When an O atom (bonded to 2 In and 1 Ga; 2.82 Å from the defect) at an O vacancy holding one H (charge +1; as H on metal; the missing O was bonded to 2 In and 1 Ga; nearest metals Ga at 1.9 Å, In at 2.1 Å, In at 2.4 Å, Ga at 3.0 Å and In at 3.1 Å) in amorphous indium gallium oxide with an atomic In:Ga ratio of 2:1 is calculated with DFT (r2SCAN) (remark: such values missed their lab check; a learned potential made the glass), the ¹⁷O NMR quadrupolar coupling parameter C_Q is 5.74 MHz and the electric field gradient asymmetry parameter is 0.29. When an O atom (bonded to 3 Ga; 2.69 Å from the defect) at an O vacancy (charge +2; the missing O was bonded to 2 In and 1 Ga; nearest metals In at 2.1 Å, Ga at 2.2 Å, In at 2.5 Å, In at 2.9 Å and In at 3.1 Å) in amorphous indium gallium oxide with an atomic In:Ga ratio of 1:2 is calculated with DFT (r2SCAN) (remark: such values missed their lab check; a learned potential made the glass; includes a lasting rearrangement of the glass), the ¹⁷O NMR quadrupolar coupling parameter C_Q is 5.31 MHz and the electric field gradient asymmetry parameter is 0.24. We ran HSE06 on r²SCAN geometries on an O atom (bonded to 2 Ga and 1 Zn at 1.85 to 2.10 Å) in non-crystalline In–Ga–Zn oxide with [In]:[Ga]:[Zn] = 1:3:6 (defect-free, quenched sample 8) (remark: such values missed their lab check; a learned potential made the glass; the sign means little, as η is near 1) and found that its ¹⁷O NMR quadrupolar coupling parameter C_Q is 5.82 MHz. We ran DFT (r2SCAN) on an O atom (bonded to 1 In and 2 Ga; 2.67 Å from the defect) at an O vacancy holding one H (charge -1; as H on metal; the missing O was bonded to 3 Ga; nearest metals Ga at 1.6 Å, Ga at 1.7 Å, Ga at 2.1 Å, Ga at 3.4 Å and Ga at 3.5 Å) in non-crystalline In–Ga–Zn oxide with [In]:[Ga]:[Zn] = 1:4:1 (remark: such values missed their lab check; a learned potential made the glass; metals trap two of the electrons, and in HSE06 such forms are almost never as stable as charge +1) and found that its ¹⁷O NMR quadrupolar coupling parameter C_Q is 4.71 MHz and its electric field gradient asymmetry parameter is 0.27. When an O atom (bonded to 3 Ga; 3.08 Å from the defect) at an O vacancy (charge 0; the missing O was bonded to 1 In and 2 Ga; nearest metals In at 1.4 Å, Ga at 1.5 Å, Ga at 2.5 Å, In at 3.4 Å and Ga at 3.6 Å) in amorphous indium gallium oxide with an atomic In:Ga ratio of 1:5 is calculated with HSE06 on r²SCAN geometries (remark: such values missed their lab check; a learned potential made the glass), the ¹⁷O NMR quadrupolar coupling parameter C_Q is 6.33 MHz. When an O atom (bonded to 1 In and 2 Ga; to 2 In and 2 Ga without the defect; 2.46 Å from the defect) at an O vacancy holding one H (charge +1; as H on metal; the missing O was bonded to 1 In and 2 Ga; nearest metals Ga at 1.9 Å, In at 2.3 Å, Ga at 2.8 Å, In at 3.5 Å and In at 3.6 Å) in amorphous indium gallium oxide with an atomic In:Ga ratio of 1:1 is calculated with HSE06 on r²SCAN geometries (remark: such values missed their lab check; a learned potential made the glass), the ¹⁷O NMR quadrupolar coupling parameter C_Q is 5.60 MHz. We ran HSE06 on r²SCAN geometries on an O atom (neighbours In at 2.07 Å (which has 6 O), In at 2.14 Å (6 O), In at 2.15 Å (5 O), In at 2.61 Å (7 O); 2.58 Å from the defect) at interstitial H (charge -1; as H on metal; nearest metals In at 1.9 Å, In at 1.9 Å, In at 2.4 Å, In at 3.1 Å and In at 3.2 Å) in amorphous indium gallium oxide with an atomic In:Ga ratio of 3:1 (remark: such values missed their lab check; a learned potential made the glass; usually not the lowest form at this charge) and found that its ¹⁷O NMR quadrupolar coupling parameter C_Q is 2.13 MHz and its electric field gradient asymmetry parameter is 0.37. When an O atom (bonded to 1 Ga and 3 Zn at 1.81 to 2.10 Å) in amorphous gallium zinc oxide with an atomic Ga:Zn ratio of 1:2 (defect-free, quenched sample 3) is calculated with HSE06 on r²SCAN geometries (remark: such values missed their lab check; a learned potential made the glass), the ¹⁷O NMR quadrupolar coupling parameter C_Q is 3.43 MHz. When an O atom (bonded to 1 In, 1 Ga and 1 Zn; 3.42 Å from the defect) at an O vacancy holding one H (charge +1; as H on metal; the missing O was bonded to 1 In and 3 Zn; nearest metals Zn at 1.9 Å, Zn at 2.3 Å, Zn at 2.5 Å, In at 2.8 Å and Zn at 3.8 Å) in amorphous In-Ga-Zn oxide (In:Ga:Zn = 2:1:2) is calculated with DFT (r2SCAN) (remark: such values missed their lab check; a learned potential made the glass), the ¹⁷O NMR quadrupolar coupling parameter C_Q is 5.16 MHz and the electric field gradient asymmetry parameter is 0.06. When an O atom (bonded to 2 Ga and 1 Zn; 3.00 Å from the defect) at interstitial H (charge -1; as H on metal; nearest metals Ga at 1.6 Å, Zn at 2.1 Å, Ga at 2.3 Å, Ga at 2.9 Å and Ga at 3.1 Å) in amorphous Ga-Zn oxide (Ga:Zn = 2:1) is calculated with LAK on r²SCAN geometries (remark: such values missed their lab check; a learned potential made the glass; usually not the lowest form at this charge; includes a lasting rearrangement of the glass), the ¹⁷O NMR quadrupolar coupling parameter C_Q is 4.11 MHz. When an O atom (bonded to 2 In, 1 Ga and 1 Zn; to 1 In, 2 Ga and 1 Zn without the defect; 1.47 Å from the defect) at an O vacancy (charge +2; the missing O was bonded to 2 In, 1 Ga and 1 Zn; nearest metals In at 1.9 Å, Ga at 2.0 Å, In at 2.6 Å, In at 2.9 Å and Zn at 3.2 Å) in non-crystalline In–Ga–Zn oxide with [In]:[Ga]:[Zn] = 3:1:2 is calculated with DFT (r2SCAN) (remark: such values missed their lab check; a learned potential made the glass; includes a lasting rearrangement of the glass), the ¹⁷O NMR quadrupolar coupling parameter C_Q is 1.69 MHz and the electric field gradient asymmetry parameter is 0.81. We ran DFT (r2SCAN) on an O atom (bonded to 3 In and 1 Zn; 3.17 Å from the defect) at an O vacancy holding one H (charge -1; as H on metal; the missing O was bonded to 2 In and 2 Zn; nearest metals Zn at 2.1 Å, Zn at 2.2 Å, In at 2.5 Å, In at 2.5 Å and In at 3.2 Å) in amorphous indium zinc oxide with an atomic In:Zn ratio of 2:1 (remark: such values missed their lab check; a learned potential made the glass; the structure isn't a minimum in HSE06; it may ionize in a larger cell; metals trap two of the electrons, and in HSE06 such forms are almost never as stable as charge +1; includes a lasting rearrangement of the glass) and found that its ¹⁷O NMR quadrupolar coupling parameter C_Q is 2.28 MHz and its electric field gradient asymmetry parameter is 0.51. We ran HSE06 on r²SCAN geometries on an O atom (bonded to 1 In and 2 Ga; 3.98 Å from the defect) at interstitial H (charge -1; as H on metal; nearest metals In at 1.7 Å, Ga at 2.4 Å, Ga at 2.9 Å, In at 2.9 Å and In at 3.2 Å) in non-crystalline In–Ga–Zn oxide with [In]:[Ga]:[Zn] = 3:1:1 (remark: such values missed their lab check; a learned potential made the glass; usually not the lowest form at this charge) and found that its ¹⁷O NMR quadrupolar coupling parameter C_Q is 5.44 MHz. We ran DFT (r2SCAN) on an O atom (bonded to 3 Ga; 2.50 Å from the defect) at interstitial H (charge +1; as a hydroxyl; nearest metals Ga at 2.4 Å, Ga at 2.4 Å, Ga at 2.4 Å, Ga at 2.5 Å and Ga at 2.9 Å) in amorphous gallium zinc oxide with an atomic Ga:Zn ratio of 5:1 (remark: such values missed their lab check; a learned potential made the glass) and found that its ¹⁷O NMR quadrupolar coupling parameter C_Q is 6.27 MHz and its electric field gradient asymmetry parameter is 0.40. When an O atom (bonded to 3 In and 1 Zn; to 3 In without the defect; 2.76 Å from the defect) at an O vacancy holding one H (charge -1; as H on metal; the missing O was bonded to 4 In; nearest metals In at 1.5 Å, In at 2.1 Å, In at 2.2 Å, In at 2.5 Å and Zn at 3.7 Å) in non-crystalline In–Ga–Zn oxide with [In]:[Ga]:[Zn] = 5:1:6 is calculated with LAK on r²SCAN geometries (remark: such values missed their lab check; a learned potential made the glass; it may ionize in a larger cell; metals trap two of the electrons, and in HSE06 such forms are almost never as stable as charge +1), the ¹⁷O NMR quadrupolar coupling parameter C_Q is 2.38 MHz. We ran HSE06 on r²SCAN geometries on an O atom (bonded to 3 In; to 2 In and 2 Zn without the defect; 1.76 Å from the defect) at an O vacancy with two H 4.3 Å away (charge 0; as two H on metals; the missing O was bonded to 4 In; the metals nearest to the vacant site are In at 2.2 Å, In at 2.7 Å, In at 2.7 Å, In at 2.9 Å and Zn at 3.0 Å) in amorphous In-Zn oxide (In:Zn = 1:2) (remark: such values missed their lab check; a learned potential made the glass; includes a lasting rearrangement of the glass) and found that its ¹⁷O NMR quadrupolar coupling parameter C_Q is 4.67 MHz. When an O atom (bonded to 3 In; 3.05 Å from the defect) at an O vacancy holding one H (charge -1; as H on metal; the missing O was bonded to 3 In and 1 Ga; nearest metals In at 1.8 Å, Ga at 1.9 Å, In at 2.4 Å, In at 2.8 Å and In at 3.4 Å) in amorphous In-Ga-Zn oxide (In:Ga:Zn = 10:1:1) is calculated with DFT (r2SCAN) (remark: such values missed their lab check; a learned potential made the glass; it may ionize in a larger cell; metals trap two of the electrons, and in HSE06 such forms are almost never as stable as charge +1), the ¹⁷O NMR quadrupolar coupling parameter C_Q is 4.37 MHz and the electric field gradient asymmetry parameter is 0.67. We ran DFT (r2SCAN) on an O atom (bonded to 3 Ga; 3.94 Å from the defect) at interstitial H (charge -1; as a hydroxyl; nearest metals Ga at 2.4 Å, Ga at 2.6 Å, Ga at 3.0 Å, Ga at 3.4 Å and Ga at 3.4 Å) in amorphous Ga2O3 (remark: such values missed their lab check; a learned potential made the glass; metals trap two of the electrons; includes a lasting rearrangement of the glass) and found that its ¹⁷O NMR quadrupolar coupling parameter C_Q is 6.74 MHz and its electric field gradient asymmetry parameter is 0.33. We ran LAK on r²SCAN geometries on an O atom (bonded to 4 In; 2.94 Å from the defect) at interstitial H (charge +1; as a hydroxyl; nearest metals In at 2.5 Å, In at 2.6 Å, In at 2.6 Å, In at 3.0 Å and In at 3.4 Å) in am-In2O3 (remark: such values missed their lab check; a learned potential made the glass) and found that its ¹⁷O NMR quadrupolar coupling parameter C_Q is -1.87 MHz. When an O atom (bonded to 1 In, 1 Ga and 2 Zn; 3.04 Å from the defect) at an O vacancy (charge 0; the missing O was bonded to 2 Ga and 1 Zn; nearest metals Ga at 1.5 Å, Ga at 1.5 Å, Zn at 2.0 Å, Ga at 2.9 Å and Zn at 3.5 Å) in amorphous In-Ga-Zn oxide (In:Ga:Zn = 1:3:2) is calculated with LAK on r²SCAN geometries (remark: such values missed their lab check; a learned potential made the glass), the ¹⁷O NMR quadrupolar coupling parameter C_Q is -2.49 MHz. When an O atom (bonded to 1 In, 1 Ga and 1 Zn at 1.85 to 2.10 Å) (the higher in coupling of 2 such) in non-crystalline In–Ga–Zn oxide with [In]:[Ga]:[Zn] = 1:1:2 (defect-free, quenched sample 7) is calculated with DFT (r2SCAN) (remark: such values missed their lab check; a learned potential made the glass), the ¹⁷O NMR quadrupolar coupling parameter C_Q is 5.39 MHz and the electric field gradient asymmetry parameter is 0.35. We ran DFT (r2SCAN) on an O atom (bonded to 1 In, 2 Ga and 1 Zn; 3.39 Å from the defect) at an O vacancy holding one H (charge +1; as H on metal; the missing O was bonded to 1 In, 1 Ga and 1 Zn; nearest metals In at 1.7 Å, Zn at 2.1 Å, Ga at 2.4 Å, In at 3.2 Å and In at 3.4 Å) in non-crystalline In–Ga–Zn oxide with [In]:[Ga]:[Zn] = 2:3:1 (remark: such values missed their lab check; a learned potential made the glass; includes a lasting rearrangement of the glass) and found that its ¹⁷O NMR quadrupolar coupling parameter C_Q is 3.22 MHz and its electric field gradient asymmetry parameter is 0.76. We ran LAK on r²SCAN geometries on an O atom (bonded to 1 In and 2 Ga; 3.79 Å from the defect) at interstitial H (charge +1; as a hydroxyl; nearest metals Ga at 2.3 Å, Ga at 2.4 Å, In at 2.8 Å, Ga at 2.9 Å and In at 3.0 Å) in non-crystalline In–Ga–Zn oxide with [In]:[Ga]:[Zn] = 1:2:1 (remark: such values missed their lab check; a learned potential made the glass; includes a lasting rearrangement of the glass) and found that its ¹⁷O NMR quadrupolar coupling parameter C_Q is 4.91 MHz. We ran HSE06 on r²SCAN geometries on an O atom (bonded to 3 In and 1 Zn; 4.00 Å from the defect) at an O vacancy (charge 0; the missing O was bonded to 1 In and 2 Ga; nearest metals In at 1.6 Å, Ga at 1.7 Å, Ga at 2.2 Å, Zn at 3.4 Å and Zn at 3.5 Å) in non-crystalline In–Ga–Zn oxide with [In]:[Ga]:[Zn] = 2:1:1 (remark: such values missed their lab check; a learned potential made the glass) and found that its ¹⁷O NMR quadrupolar coupling parameter C_Q is -2.62 MHz. When an O atom (bonded to 1 Ga and 2 Zn; 2.64 Å from the defect) at an O vacancy holding one H (charge +1; as H on metal; the missing O was bonded to 2 Ga and 1 Zn; nearest metals Ga at 1.9 Å, Ga at 2.0 Å, Zn at 2.6 Å, Zn at 3.0 Å and Zn at 3.4 Å) in amorphous gallium zinc oxide with an atomic Ga:Zn ratio of 1:5 is calculated with DFT (r2SCAN) (remark: such values missed their lab check; a learned potential made the glass), the ¹⁷O NMR quadrupolar coupling parameter C_Q is 5.36 MHz and the electric field gradient asymmetry parameter is 0.85. When an O atom (bonded to 1 In, 1 Ga and 1 Zn; 3.61 Å from the defect) at an O vacancy holding one H (charge -1; as H on metal; the missing O was bonded to 1 In and 2 Zn; nearest metals Zn at 1.6 Å, Zn at 1.8 Å, In at 1.8 Å, Zn at 2.8 Å and In at 2.9 Å) in non-crystalline In–Ga–Zn oxide with [In]:[Ga]:[Zn] = 1:1:4 is calculated with DFT (r2SCAN) (remark: such values missed their lab check; a learned potential made the glass; metals trap two of the electrons, and in HSE06 such forms are almost never as stable as charge +1), the ¹⁷O NMR quadrupolar coupling parameter C_Q is 4.72 MHz and the electric field gradient asymmetry parameter is 0.86. When an O atom (bonded to 3 In and 1 Zn at 1.98 to 2.30 Å) in non-crystalline In–Ga–Zn oxide with [In]:[Ga]:[Zn] = 3:2:1 (defect-free, quenched sample 8) is calculated with DFT (r2SCAN) (remark: such values missed their lab check; a learned potential made the glass), the ¹⁷O NMR quadrupolar coupling parameter C_Q is -1.11 MHz and the electric field gradient asymmetry parameter is 0.65. When an O atom (bonded to 1 In and 3 Zn; 3.71 Å from the defect) at interstitial H (charge -1; as H on metal; nearest metals Zn at 1.9 Å, In at 1.9 Å, Zn at 2.1 Å, Zn at 2.2 Å and In at 3.4 Å) in non-crystalline In–Ga–Zn oxide with [In]:[Ga]:[Zn] = 2:1:3 is calculated with LAK on r²SCAN geometries (remark: such values missed their lab check; a learned potential made the glass; usually not the lowest form at this charge; includes a lasting rearrangement of the glass; the sign means little, as η is near 1), the ¹⁷O NMR quadrupolar coupling parameter C_Q is 1.63 MHz. We ran DFT (r2SCAN) on an O atom (bonded to 1 In and 3 Zn; 2.62 Å from the defect) at interstitial H (charge -1; as H on metal; nearest metals In at 1.8 Å, Zn at 1.8 Å, Zn at 2.8 Å, Zn at 2.9 Å and Zn at 3.0 Å) in amorphous In-Zn oxide (In:Zn = 1:5) (remark: such values missed their lab check; a learned potential made the glass; usually not the lowest form at this charge) and found that its ¹⁷O NMR quadrupolar coupling parameter C_Q is 1.47 MHz and its electric field gradient asymmetry parameter is 0.81. When an O atom (bonded to 3 In; 3.46 Å from the defect) at an O vacancy (charge +2; the missing O was bonded to 3 In; nearest metals In at 2.3 Å, In at 2.5 Å, In at 3.2 Å, In at 3.6 Å and In at 3.7 Å) in amorphous In-Zn oxide (In:Zn = 5:1) is calculated with HSE06 on r²SCAN geometries (remark: such values missed their lab check; a learned potential made the glass; includes a lasting rearrangement of the glass), the ¹⁷O NMR quadrupolar coupling parameter C_Q is -4.33 MHz. We ran DFT (r2SCAN) on an O atom (bonded to 3 In; 2.95 Å from the defect) at interstitial H (charge -1; as H on metal; nearest metals Zn at 1.6 Å, In at 1.9 Å, Zn at 2.5 Å, Ga at 3.5 Å and Ga at 3.5 Å) in am-InGaZnO4 (remark: such values missed their lab check; a learned potential made the glass; usually not the lowest form at this charge) and found that its ¹⁷O NMR quadrupolar coupling parameter C_Q is 5.59 MHz and its electric field gradient asymmetry parameter is 0.16. We ran HSE06 on r²SCAN geometries on an O atom (neighbours In at 2.08 Å (which has 5 O), In at 2.09 Å (5 O), Zn at 2.13 Å (3 O), In at 2.45 Å (6 O); 3.12 Å from the defect) at an O vacancy holding two H (charge 0; as two H on metals; the missing O was bonded to 2 In and 2 Zn; nearest metals In at 2.1 Å, Zn at 2.3 Å, In at 2.4 Å, Zn at 2.6 Å and Zn at 3.7 Å) in non-crystalline In–Ga–Zn oxide with [In]:[Ga]:[Zn] = 5:1:3 (remark: such values missed their lab check; a learned potential made the glass) and found that its ¹⁷O NMR quadrupolar coupling parameter C_Q is 3.57 MHz and its electric field gradient asymmetry parameter is 0.23.